DFT results

When a free-standing 2D crystal of ScSbSe₃ is calculated with PBEsol+SOC, the CBM effective mass is 0.20 mₑ.